InGaZnO4 in a low-density amorphous state at 4.75 g/cm³, In atom (bonded to 5 O; 2.75 Å from the defect) at an O vacancy (charge +2; the missing O was bonded to 3 In; nearest metals In at 2.3 Å, In at 2.5 Å, In at 2.7 Å, Ga at 3.2 Å and Ga at 3.6 Å) / HSE06 on r2SCAN geometries (remark: such values missed their lab check, which had only other elements; a learned potential made the glass) / ¹¹⁵In NMR quadrupolar coupling parameter C_Q: 313 MHz